Relaxed structures from a DFT study of an O vacancy near the interface of GeO2 on Ge(001)

They can include metastable forms and reference structures, such as a clean host or a free molecule. Learned potentials proposed many of the starting structures, and made any amorphous part.

A periodic cell (Ge124H6O62), relaxed in r2SCAN:
192
Lattice="11.3532 0 0 0 11.3532 0 0.4811 -0.3806 28.5721" pbc="T T T"
O 4.94 4.87 0.108
H 4.294 9.33 0.079
O 8.093 2.479 0.371
O 5.782 0.648 0.551
O 8.568 8.219 0.72
O 3.139 2.81 0.791
H 0.02 5.547 1.028
Ge 10.293 4.472 1.239
Ge 9.72 9.475 1.25
Ge 2.067 7.486 1.334
Ge 7.138 1.43 1.425
Ge 1.983 1.614 1.429
Ge 4.246 4.028 1.487
Ge 7.374 7.065 1.467
Ge 3.887 9.192 1.527
Ge 0.135 2.751 2.59
Ge 0.168 8.422 2.623
Ge 8.577 11.188 2.618
Ge 2.938 5.635 2.74
Ge 3.049 11.178 2.736
Ge 8.714 5.568 2.803
Ge 5.762 8.319 2.822
Ge 5.807 2.786 2.9
Ge 10.058 1.282 4.017
Ge 1.492 4.186 4.116
Ge 7.175 9.842 4.141
Ge 1.499 9.876 4.139
Ge 4.431 1.249 4.214
Ge 7.287 4.172 4.234
Ge 10.183 6.982 4.153
Ge 4.402 6.907 4.256
Ge 2.95 2.727 5.523
Ge 8.669 8.414 5.505
Ge 8.699 2.689 5.555
Ge 0.17 5.573 5.629
Ge 2.953 8.413 5.558
Ge 0.095 11.277 5.553
Ge 5.842 5.543 5.664
Ge 5.848 11.238 5.65
Ge 1.537 1.33 6.971
Ge 7.284 1.305 7.03
Ge 4.393 4.101 7.014
Ge 10.088 4.131 7.002
Ge 1.59 6.986 7.033
Ge 7.269 7.022 6.992
Ge 4.39 9.81 7.005
Ge 10.056 9.826 6.986
Ge 2.968 -0.097 8.383
Ge 0.158 2.733 8.434
Ge 5.835 2.707 8.432
Ge 3.009 5.557 8.447
Ge 8.664 5.575 8.393
Ge 5.835 8.409 8.428
Ge 11.492 8.405 8.413
Ge 8.674 11.234 8.459
Ge 4.39 1.294 9.834
Ge 7.253 4.17 9.82
Ge 10.071 6.976 9.843
Ge 1.582 9.822 9.815
Ge 10.114 1.306 9.865
Ge 1.579 4.135 9.874
Ge 4.442 6.976 9.863
Ge 7.236 9.825 9.88
Ge 8.693 2.778 11.232
Ge 3.017 8.427 11.248
Ge 0.195 -0.132 11.261
Ge 5.775 -0.118 11.274
Ge 3.016 2.714 11.295
Ge 5.844 5.543 11.284
Ge 11.498 5.566 11.266
Ge 8.661 8.39 11.288
Ge 7.201 1.39 12.576
Ge 1.592 6.999 12.639
Ge 1.625 1.246 12.712
Ge 4.423 4.148 12.736
Ge 10.105 4.153 12.727
Ge 7.233 6.964 12.718
Ge 10.131 9.808 12.674
Ge 4.385 9.824 12.761
Ge 8.632 -0.037 13.888
Ge 5.856 2.722 14.15
Ge 11.572 2.679 14.08
Ge 2.971 5.595 14.096
Ge 11.59 8.387 14.122
Ge 8.682 5.597 14.152
Ge 5.786 8.362 14.151
Ge 2.996 -0.129 14.272
Ge 7.33 9.851 15.316
Ge 10.069 1.244 15.38
Ge 1.636 4.101 15.504
Ge 7.268 4.169 15.576
Ge 4.277 7.016 15.637
Ge 10.186 6.963 15.553
Ge 4.529 1.251 15.651
Ge 1.564 9.764 15.739
Ge 9.185 8.943 16.584
Ge 10.906 10.771 16.743
Ge 8.96 2.887 16.795
Ge 3.354 3.015 16.934
Ge 11.363 5.269 16.884
Ge 5.649 5.459 16.906
Ge 6.043 11.119 16.9
O 10.109 4.103 17.335
Ge 2.959 8.392 17.318
O 4.515 4.231 17.535
H 6.926 0.621 17.808
H 0.6 5.665 18.217
O 6.376 6.424 18.222
O 8.435 8.81 18.201
O 10.856 0.168 18.373
O 8.499 2.173 18.362
O 2.596 2.426 18.433
Ge 4.727 9.719 18.406
O 2.133 7.423 18.642
O 4 -0.245 19.252
O 10.715 7.49 19.4
O 6.793 3.916 19.619
Ge 9.231 8.404 19.698
O 5.526 8.742 19.673
O 1.15 9.734 19.718
Ge 8.315 3.052 19.85
Ge 6.383 7.218 19.787
Ge 0.996 7.998 19.86
Ge 11.125 10.797 19.931
Ge 2.683 2.969 20.087
O 9.701 4.042 20.209
O 3.884 4.217 20.303
O 1.174 3.744 20.459
O 7.99 7.473 20.48
O 9.75 9.865 20.529
Ge 5.545 4.408 20.765
Ge 4.073 0.238 20.914
O 11.588 0.72 21.005
O 5.702 6.131 21.001
O 3.039 1.629 21.164
O 8.139 1.96 21.206
O 5.728 0.65 21.321
Ge 11.032 3.905 21.331
O 1.276 7.609 21.547
O 3.598 10.228 21.879
Ge 6.655 1.888 22.125
O 5.833 3.444 22.209
O 10.99 5.407 22.174
O 10.772 2.771 22.627
O 5.815 8.422 22.623
Ge 11.233 1.093 22.675
Ge 0.509 6.724 22.863
O 10.006 0.002 23.206
Ge 4.519 9.503 23.168
O 1.183 0.982 23.836
O 7.062 1.508 23.766
O 10.521 7.474 23.752
O 7.783 6.402 23.854
Ge 6.209 7.208 23.86
H 3.52 3.32 24.012
O 4.767 6.178 24.019
O 1.777 6.293 23.984
O 3.3 8.646 24.062
O 5.106 10.853 24.122
O 2.587 3.526 24.153
Ge 3.282 6.98 24.592
O 7.998 10.3 24.642
Ge 6.652 0.063 24.657
Ge 9.306 6.715 24.772
Ge 1.72 2.237 24.941
Ge 9.604 11.01 24.881
O 6.119 8.304 25.237
O 10.644 9.741 25.449
O 10.014 5.228 25.453
O 11.635 2.903 25.719
H 9.593 0.883 25.78
O 2.828 1.397 26
O 8.816 7.713 26.132
O 6.544 0.624 26.318
O 3.235 6.94 26.34
Ge 11.187 4.418 26.48
O 1.783 10.023 26.545
Ge 7.136 7.983 26.616
Ge 11.551 9.365 26.876
O 0.461 7.638 26.989
Ge 2.704 0.039 27.086
O 1.303 5.088 27.1
O 6.467 6.487 27.182
Ge 8.488 3.037 27.381
O 4.276 10.7 27.373
Ge 1.907 6.719 27.476
O 6.946 9.406 27.624
Ge 5.994 10.895 27.575
O 10.246 3.934 27.975
Ge 7.047 5.146 28.243
O 10.742 9.915 28.33
O 1.825 0.54 28.508

A periodic cell (Ge124H6O62, charge -1, net moment 1 μB), relaxed in r2SCAN:
192
Lattice="11.3532 0 0 0 11.3532 0 0.4811 -0.3806 28.5721" pbc="T T T"
O 5.117 4.775 0.119
O 5.761 0.532 0.658
O 8.661 8.411 0.698
O 3.16 2.805 0.765
H 11.113 5.441 1.044
Ge 7.196 1.381 1.345
Ge 7.423 7.288 1.323
Ge 1.988 7.413 1.265
Ge 9.866 9.599 1.29
Ge 1.94 1.656 1.392
Ge 10.136 4.302 1.365
Ge 3.787 9.167 1.43
Ge 4.29 3.993 1.47
Ge 0.185 8.403 2.644
Ge 3.021 11.187 2.647
Ge 8.634 11.239 2.642
Ge 0.153 2.779 2.689
Ge 2.95 5.619 2.689
Ge 5.714 8.393 2.717
Ge 5.88 2.774 2.842
Ge 8.644 5.597 2.753
Ge 4.443 1.241 4.135
Ge 10.088 1.3 4.071
Ge 1.54 4.194 4.133
Ge 10.087 7.035 4.122
Ge 1.519 9.886 4.121
Ge 7.184 9.857 4.098
Ge 7.24 4.228 4.223
Ge 4.418 6.921 4.186
Ge 3.003 2.738 5.498
Ge 8.703 2.749 5.529
Ge 2.978 8.428 5.517
Ge 8.656 8.466 5.512
Ge 0.139 5.602 5.566
Ge 0.114 11.271 5.562
Ge 5.847 11.252 5.603
Ge 5.808 5.569 5.659
Ge 1.568 1.343 6.946
Ge 7.281 1.337 6.985
Ge 4.388 4.116 7.019
Ge 10.1 4.16 6.986
Ge 1.573 7.011 6.98
Ge 7.263 7.039 6.975
Ge 4.405 9.82 6.981
Ge 10.055 9.851 6.995
Ge 2.987 -0.081 8.362
Ge 8.677 -0.071 8.435
Ge 5.854 2.733 8.413
Ge 0.181 2.753 8.402
Ge 2.992 5.589 8.414
Ge 8.676 5.604 8.373
Ge 0.153 8.428 8.393
Ge 5.843 8.427 8.414
Ge 4.407 1.314 9.812
Ge 10.127 1.335 9.846
Ge 7.271 4.191 9.804
Ge 4.436 6.998 9.843
Ge 10.088 6.998 9.826
Ge 1.595 9.844 9.8
Ge 1.584 4.161 9.855
Ge 7.245 9.853 9.856
Ge 0.209 -0.105 11.241
Ge 8.721 2.814 11.216
Ge 3.034 8.461 11.236
Ge 5.792 -0.093 11.256
Ge 3.032 2.74 11.268
Ge 5.853 5.566 11.257
Ge 11.511 5.591 11.254
Ge 8.681 8.422 11.263
Ge 7.224 1.413 12.55
Ge 1.607 7.025 12.623
Ge 1.643 1.275 12.692
Ge 4.44 4.167 12.716
Ge 10.121 4.179 12.723
Ge 7.247 6.99 12.689
Ge 10.149 9.831 12.663
Ge 4.399 9.855 12.752
Ge 8.651 -0.009 13.87
Ge 0.244 2.708 14.066
Ge 5.879 2.739 14.124
Ge 2.986 5.617 14.073
Ge 8.698 5.629 14.133
Ge 0.259 8.41 14.113
Ge 5.809 8.391 14.126
Ge 3.019 -0.085 14.259
Ge 7.344 9.879 15.302
Ge 10.093 1.266 15.362
Ge 1.658 4.126 15.496
Ge 7.289 4.181 15.548
Ge 10.201 6.983 15.546
Ge 4.303 7.035 15.605
Ge 4.551 1.287 15.651
Ge 1.59 9.799 15.722
Ge 9.196 8.963 16.565
Ge 10.917 10.785 16.727
Ge 8.98 2.904 16.78
Ge 6.059 -0.212 16.897
Ge 3.38 3.057 16.937
Ge 11.379 5.287 16.875
Ge 5.668 5.468 16.868
O 10.134 4.109 17.337
Ge 3 8.423 17.28
O 4.516 4.29 17.565
H 6.949 0.628 17.81
H 0.615 5.671 18.214
O 6.453 6.426 18.159
O 8.438 8.832 18.184
O 8.488 2.161 18.33
O 10.826 0.173 18.362
O 2.607 2.427 18.413
Ge 4.773 9.708 18.408
O 2.148 7.47 18.602
O 10.735 7.52 19.344
O 4.028 11.031 19.328
O 6.763 3.885 19.586
Ge 6.416 7.187 19.732
Ge 9.235 8.395 19.671
O 5.58 8.723 19.666
O 1.143 9.779 19.738
Ge 8.271 2.998 19.835
Ge 1.01 8.036 19.814
Ge 11.084 10.806 19.92
Ge 2.653 2.889 20.093
O 9.657 3.984 20.195
O 3.875 4.103 20.366
O 8.017 7.425 20.445
O 1.155 3.689 20.467
O 9.733 9.846 20.529
Ge 5.537 4.398 20.746
O 5.649 6.132 20.916
Ge 4.023 0.16 20.988
O 11.458 0.757 20.985
O 2.883 1.474 21.097
O 8.06 1.89 21.177
Ge 10.997 3.881 21.306
O 5.628 0.662 21.465
O 1.303 7.611 21.489
O 10.938 5.445 22.032
O 3.609 10.146 21.995
Ge 6.613 1.914 22.162
O 5.935 3.532 22.223
O 10.72 2.778 22.627
Ge 11.212 1.105 22.677
Ge 0.478 6.723 22.764
O 5.848 8.436 22.991
O 9.992 0.043 23.274
Ge 4.465 9.47 23.352
O 3.315 2.897 23.544
O 10.516 7.563 23.613
O 1.273 0.948 23.698
O 6.995 1.537 23.812
O 1.753 6.189 23.84
O 7.77 6.422 23.801
H 3.844 3.601 23.939
O 4.699 6.077 24.008
Ge 6.169 7.083 24.079
O 3.271 8.561 24.243
O 5.03 10.797 24.346
Ge 2.096 2.213 24.589
Ge 9.325 6.744 24.632
Ge 3.196 6.847 24.597
Ge 6.586 0.115 24.734
O 7.921 10.335 24.683
Ge 9.525 -0.28 24.938
O 0.953 3.459 24.981
O 10.052 5.225 25.069
O 10.538 9.792 25.519
O 6.059 7.668 25.743
H 9.498 0.952 25.819
O 2.93 1.494 25.945
Ge 11.16 4.245 26.019
O 8.894 7.638 26.093
O 3.072 6.514 26.305
O 6.5 0.692 26.385
O 1.777 10.205 26.379
O 10.144 3.041 26.762
O 0.528 7.735 26.778
Ge 11.617 9.456 26.83
Ge 7.357 7.923 26.881
Ge 2.73 0.148 27.034
O 0.748 5.085 27.233
Ge 6.724 4.705 27.344
Ge 1.691 6.571 27.435
O 4.259 10.74 27.419
O 7.038 9.481 27.589
Ge 5.987 10.921 27.622
Ge 9.003 3.374 28.14
O 7.225 6.623 28.147
O 1.81 0.658 28.423
O 10.964 9.968 28.37
O 8.537 1.664 28.528
H 4.748 8.873 28.565

A periodic cell (Ge124H6O62, charge -1, net moment 1 μB), relaxed in r2SCAN:
192
Lattice="11.3532 0 0 0 11.3532 0 0.4811 -0.3806 28.5721" pbc="T T T"
O 4.91 4.87 0.107
H 4.297 9.288 0.067
O 8.06 2.411 0.269
O 5.761 0.606 0.554
O 8.545 8.199 0.707
O 3.136 2.784 0.789
H 11.326 5.5 0.985
Ge 10.246 4.416 1.192
Ge 9.703 9.448 1.244
Ge 2.046 7.451 1.315
Ge 7.132 1.415 1.392
Ge 1.978 1.593 1.442
Ge 4.23 4.014 1.489
Ge 7.365 7.043 1.483
Ge 3.872 9.155 1.512
Ge 0.126 2.737 2.586
Ge 0.16 8.399 2.611
Ge 8.571 11.179 2.602
Ge 2.917 5.613 2.743
Ge 3.058 11.151 2.724
Ge 8.718 5.545 2.799
Ge 5.751 8.303 2.82
Ge 5.813 2.775 2.882
Ge 10.059 1.258 4.014
Ge 1.478 4.159 4.119
Ge 10.179 6.963 4.148
Ge 7.169 9.832 4.129
Ge 1.498 9.857 4.129
Ge 4.437 1.23 4.2
Ge 7.283 4.158 4.231
Ge 4.395 6.884 4.253
Ge 2.968 2.722 5.506
Ge 8.705 2.678 5.546
Ge 8.677 8.415 5.488
Ge 0.1 11.262 5.547
Ge 0.172 5.563 5.626
Ge 2.955 8.4 5.552
Ge 5.856 11.231 5.644
Ge 5.842 5.527 5.665
Ge 1.548 1.324 6.956
Ge 7.294 1.298 7.027
Ge 4.396 4.086 7.021
Ge 10.092 4.122 7
Ge 1.594 6.976 7.033
Ge 7.276 7.018 6.977
Ge 4.396 9.802 6.998
Ge 10.059 9.815 6.987
Ge 2.98 -0.095 8.374
Ge 0.176 2.73 8.424
Ge 5.857 2.708 8.43
Ge 3.025 5.559 8.444
Ge 8.675 5.58 8.385
Ge 0.153 8.406 8.409
Ge 5.849 8.406 8.419
Ge 8.693 11.239 8.456
Ge 4.407 1.294 9.826
Ge 7.271 4.172 9.818
Ge 10.088 6.976 9.839
Ge 1.598 9.824 9.812
Ge 10.131 1.309 9.866
Ge 1.592 4.138 9.87
Ge 4.455 6.979 9.863
Ge 7.25 9.828 9.871
Ge 8.726 2.798 11.227
Ge 3.043 8.443 11.246
Ge 0.219 -0.123 11.257
Ge 5.798 -0.11 11.27
Ge 3.038 2.721 11.287
Ge 5.865 5.551 11.278
Ge 11.52 5.575 11.267
Ge 8.682 8.399 11.28
Ge 7.228 1.404 12.564
Ge 1.614 7.013 12.636
Ge 1.65 1.257 12.71
Ge 4.446 4.157 12.731
Ge 10.129 4.165 12.737
Ge 7.255 6.974 12.712
Ge 10.153 9.817 12.67
Ge 4.407 9.838 12.765
Ge 8.659 -0.019 13.878
Ge 0.252 2.698 14.08
Ge 5.887 2.737 14.141
Ge 2.998 5.611 14.09
Ge 0.262 8.403 14.122
Ge 5.816 8.379 14.145
Ge 8.712 5.619 14.151
Ge 3.028 -0.105 14.272
Ge 7.36 9.868 15.309
Ge 10.097 1.261 15.372
Ge 1.667 4.119 15.507
Ge 7.296 4.187 15.569
Ge 4.306 7.032 15.631
Ge 10.21 6.981 15.561
Ge 4.561 1.274 15.652
Ge 1.589 9.789 15.734
Ge 9.214 8.968 16.582
Ge 10.932 10.796 16.746
Ge 8.99 2.905 16.788
Ge 6.073 -0.217 16.894
Ge 3.396 3.046 16.934
Ge 11.392 5.287 16.884
Ge 5.682 5.479 16.903
O 10.146 4.11 17.34
Ge 2.984 8.411 17.303
O 4.548 4.264 17.558
H 6.953 0.624 17.819
H 0.622 5.675 18.224
O 6.423 6.434 18.224
O 8.45 8.842 18.199
O 10.872 0.204 18.376
O 8.516 2.183 18.353
O 2.636 2.443 18.43
Ge 4.752 9.732 18.391
O 2.155 7.45 18.637
O 4.018 -0.236 19.244
O 10.732 7.52 19.387
O 6.795 3.908 19.616
Ge 9.248 8.43 19.692
O 5.543 8.753 19.667
O 1.164 9.764 19.713
Ge 8.32 3.049 19.843
Ge 6.407 7.234 19.783
Ge 1.014 8.027 19.846
Ge 11.137 10.824 19.928
Ge 2.699 2.982 20.083
O 9.7 4.044 20.208
O 3.889 4.238 20.325
O 1.179 3.743 20.441
O 8.012 7.498 20.482
O 9.767 9.887 20.53
Ge 5.558 4.419 20.764
Ge 4.08 0.245 20.904
O 11.591 0.743 21.008
O 5.731 6.141 20.997
O 3.05 1.638 21.157
O 8.145 1.96 21.204
O 5.733 0.656 21.321
Ge 11.042 3.916 21.317
O 1.288 7.639 21.534
O 3.597 10.236 21.868
Ge 6.661 1.894 22.125
O 10.997 5.436 22.124
O 5.849 3.455 22.208
O 10.793 2.796 22.628
O 5.811 8.433 22.609
Ge 11.245 1.114 22.68
Ge 0.511 6.743 22.837
O 10.008 0.039 23.219
Ge 4.513 9.507 23.157
O 10.518 7.494 23.714
O 1.22 0.985 23.808
O 7.051 1.513 23.77
O 7.782 6.409 23.809
Ge 6.206 7.208 23.834
O 1.779 6.288 23.948
O 4.763 6.178 23.987
O 3.296 8.642 24.048
H 3.557 3.321 24.061
O 5.099 10.854 24.114
O 2.62 3.521 24.173
Ge 3.278 6.972 24.573
O 7.994 10.305 24.619
Ge 6.644 0.062 24.656
Ge 9.305 6.717 24.728
Ge 1.734 2.229 24.938
Ge 9.595 11.017 24.885
O 6.119 8.287 25.225
O 10.019 5.217 25.358
O 10.636 9.743 25.436
O 11.622 2.88 25.668
H 9.568 0.877 25.801
O 2.824 1.383 26.01
O 8.816 7.699 26.1
O 6.531 0.605 26.319
O 3.224 6.917 26.316
Ge 11.156 4.397 26.424
O 1.769 10.014 26.534
Ge 7.139 7.959 26.604
O 11.805 7.617 26.936
Ge 11.539 9.345 26.862
O 1.28 5.063 27.034
Ge 2.695 0.019 27.092
O 6.479 6.46 27.166
Ge 8.434 3.036 27.32
O 4.267 10.665 27.345
Ge 1.886 6.685 27.448
O 6.953 9.388 27.602
Ge 5.982 10.866 27.573
O 10.192 3.924 27.89
Ge 7.031 5.128 28.26
O 10.729 9.882 28.317
O 1.823 0.514 28.516

A periodic cell (Ge124H6O62, charge +1, net moment 1 μB), relaxed in HSE06:
192
Lattice="11.3532 0 0 0 11.3532 0 0.4811 -0.3806 28.5721" pbc="T T T"
O 7.988 2.108 0.008
O 5.189 4.66 0.1
Ge 5.456 6.43 0.073
H 4.36 9.298 0.093
O 5.857 0.396 0.584
O 3.159 2.797 0.804
O 8.598 8.261 0.78
H 11.188 5.342 0.907
Ge 2.059 7.398 1.258
Ge 9.796 9.486 1.294
Ge 7.158 1.274 1.393
Ge 1.99 1.612 1.417
Ge 4.31 3.958 1.482
Ge 3.887 9.142 1.522
Ge 7.396 7.207 1.592
Ge 10.334 4.38 1.73
Ge 0.207 8.373 2.63
Ge 3.004 5.612 2.716
Ge 3.042 11.152 2.713
Ge 8.651 11.172 2.684
Ge 0.284 2.683 2.863
Ge 5.868 2.72 2.864
Ge 5.77 8.421 2.939
Ge 8.644 5.612 2.967
Ge 10.083 1.247 4.138
Ge 1.513 9.851 4.148
Ge 4.449 1.221 4.202
Ge 1.628 4.214 4.228
Ge 10.188 7.04 4.223
Ge 7.211 9.904 4.239
Ge 7.242 4.126 4.302
Ge 4.419 6.906 4.272
Ge 3.035 2.715 5.585
Ge 8.713 2.69 5.615
Ge 2.965 8.409 5.576
Ge 8.681 8.448 5.584
Ge 0.123 11.225 5.616
Ge 5.82 5.528 5.709
Ge 0.191 5.584 5.661
Ge 5.849 11.272 5.708
Ge 1.571 1.317 6.989
Ge 10.114 4.137 7.033
Ge 7.277 7.009 7.014
Ge 4.402 9.803 7.029
Ge 7.288 1.323 7.088
Ge 4.415 4.097 7.092
Ge 1.6 7.002 7.067
Ge 10.074 9.826 7.065
Ge 2.984 -0.104 8.41
Ge 0.182 2.723 8.447
Ge 8.681 5.577 8.417
Ge 5.845 8.401 8.446
Ge 8.68 -0.108 8.501
Ge 5.859 2.719 8.498
Ge 3.005 5.559 8.48
Ge 0.154 8.401 8.465
Ge 1.594 9.829 9.846
Ge 4.397 1.292 9.858
Ge 10.128 1.313 9.889
Ge 1.581 4.134 9.896
Ge 7.278 4.183 9.858
Ge 4.448 6.979 9.883
Ge 10.081 6.973 9.872
Ge 7.239 9.821 9.898
Ge 0.198 -0.13 11.282
Ge 5.779 -0.123 11.287
Ge 3.019 2.715 11.308
Ge 8.713 2.786 11.253
Ge 5.85 5.55 11.302
Ge 11.501 5.559 11.287
Ge 3.026 8.43 11.264
Ge 8.667 8.391 11.301
Ge 7.207 1.391 12.569
Ge 1.597 7.001 12.642
Ge 1.625 1.256 12.72
Ge 4.426 4.149 12.741
Ge 10.111 4.157 12.75
Ge 7.239 6.972 12.727
Ge 10.13 9.806 12.687
Ge 4.388 9.828 12.77
Ge 8.625 -0.036 13.886
Ge 5.861 2.718 14.137
Ge 11.573 2.683 14.09
Ge 2.972 5.599 14.095
Ge 5.79 8.367 14.148
Ge 11.589 8.382 14.12
Ge 8.683 5.602 14.155
Ge 2.994 -0.12 14.262
Ge 7.317 9.863 15.316
Ge 10.055 1.251 15.369
Ge 1.629 4.113 15.501
Ge 4.532 1.254 15.632
Ge 7.262 4.169 15.558
Ge 4.288 7.024 15.619
Ge 10.186 6.962 15.555
Ge 1.557 9.78 15.709
Ge 9.18 8.948 16.561
Ge 10.896 10.774 16.712
Ge 8.936 2.88 16.787
Ge 3.355 3.018 16.893
Ge 11.345 5.258 16.89
Ge 5.649 5.456 16.887
Ge 6.025 11.126 16.907
O 10.097 4.083 17.302
Ge 2.958 8.41 17.251
O 4.506 4.236 17.486
H 6.912 0.632 17.805
H 0.575 5.631 18.232
O 6.398 6.37 18.216
O 8.43 8.819 18.169
O 10.827 0.164 18.336
O 8.423 2.167 18.333
O 2.622 2.407 18.383
Ge 4.695 9.72 18.392
O 2.088 7.423 18.512
O 10.687 7.495 19.346
O 3.95 11.056 19.287
O 6.705 3.87 19.617
O 5.49 8.696 19.606
O 1.12 9.72 19.619
Ge 0.98 7.991 19.748
Ge 9.214 8.409 19.666
Ge 8.225 3.014 19.832
Ge 6.374 7.202 19.752
Ge 11.115 10.787 19.882
Ge 2.647 2.983 20.021
O 9.616 3.989 20.168
O 1.105 3.708 20.329
O 3.817 4.255 20.261
O 7.967 7.493 20.446
O 9.749 9.861 20.489
Ge 5.471 4.41 20.742
Ge 3.989 0.231 20.928
O 11.612 0.683 20.956
O 5.703 6.123 20.982
O 3.02 1.668 21.108
O 8.027 1.944 21.196
Ge 10.988 3.892 21.23
O 5.634 0.607 21.383
O 1.313 7.575 21.41
O 10.951 5.431 21.988
O 3.454 10.292 21.957
Ge 6.552 1.887 22.117
O 5.715 3.43 22.18
O 10.796 2.76 22.533
O 5.636 8.45 22.539
Ge 11.332 1.108 22.619
Ge 0.441 6.753 22.688
O 10.143 0.027 23.237
Ge 4.382 9.504 23.195
O 10.424 7.609 23.421
O 1.402 1.044 23.627
O 7.678 6.439 23.559
Ge 6.075 7.16 23.655
O 6.913 1.538 23.773
H 3.805 3.341 23.802
O 4.643 6.129 23.858
O 1.636 6.283 23.874
O 2.894 3.558 24.023
O 3.218 8.586 24.109
O 5.034 10.776 24.205
Ge 9.218 6.786 24.403
Ge 3.167 6.882 24.492
O 7.961 10.373 24.544
Ge 6.574 0.074 24.644
Ge 1.946 2.289 24.725
Ge 9.549 -0.262 24.85
O 10.087 5.326 24.869
O 6.013 8.142 25.117
O 0.474 3.01 25.328
O 10.507 9.835 25.565
H 9.476 0.991 25.704
O 8.768 7.688 25.836
O 2.897 1.475 25.945
Ge 11.023 4.396 25.984
O 3.069 6.639 26.234
O 6.488 0.567 26.321
Ge 7.132 7.924 26.411
O 1.725 10.207 26.476
O 9.718 3.556 26.877
O 0.475 7.766 26.941
Ge 11.552 9.479 26.882
Ge 2.697 0.161 27.058
O 0.774 5.125 27.126
O 6.726 6.366 27.099
Ge 1.725 6.613 27.377
O 6.841 9.29 27.465
O 4.211 10.774 27.507
Ge 5.957 10.823 27.549
O 10.833 9.957 28.411
O 1.785 0.706 28.456
Ge 9.624 2.986 28.478
